Computed values

With DFT-r2SCAN, we obtain for the neutral point defect $\mathrm{S_{Se}}$ (site 1 of 3) in Zn$_{6}$S$_{2}$Se$_{3}$Te (space group P3m1, trigonal) (36-atom simulation cell, with respect to the elemental phases) an E$_{form}$ of -0.22 eV.
Calculations on a neutral Hg vacancy (next to 1 S and 3 Se) in Hg2Zn3S2Se3 (space group Cm) (30-atom cell, from the pure elements) with MACE-MPA-0 (machine-learned potential) yield an E$_{form}$ of 1.18 eV.